Computed values

* C16H28CoN2O8 (P-1): r2SCAN+rVV10 magnetic moment per atom 0.1 μB per atom
* Cs2RbPuCl6 (P21/c): r2SCAN+U magnetic moment per atom 0.5 μB per atom
* MnFeCo2 (P4/mmm): r2SCAN meta-GGA magnetic moment per atom 2.3 μB per atom
* Ba2Cu(AsO4)2 (P-1): r2SCAN meta-GGA magnetic moment per atom 0.0 μB per atom
* BeGaVO4 (Cmcm): r2SCAN+U magnetic moment per atom 0.0 μB per atom
* GdYb2VO6 (C2/m): r2SCAN+U magnetic moment per atom 0.7 μB per atom
* Fe2Ni3Ir5 (C2/m): r2SCAN meta-GGA magnetic moment per atom 0.0 μB per atom
* Sr3Rh4Sb4 (I-43m): r2SCAN meta-GGA magnetic moment per atom 0.2 μB per atom
* Zr2Fe3Si (P63/mmc): r2SCAN meta-GGA magnetic moment per atom 0.7 μB per atom
* Fe2P2O7 (C2/m): r2SCAN+U magnetic moment per atom 0.0 μB per atom
* CaY2Mg2 (Cmcm): r2SCAN meta-GGA magnetic moment per atom 0.0 μB per atom
* K2CrNp2S6 (C2/m): r2SCAN+rVV10 magnetic moment per atom 0.9 μB per atom